{"compound": "MoAl intermetallic", "space_group": "Pmma", "method": "vdW-DF3-opt1", "electronic density of states near the Fermi level (within about 0.2 eV) [states/eV per atom]": 0.581, "mean Fermi velocity ⟨vF⟩ [10⁵ m/s]": 5.329}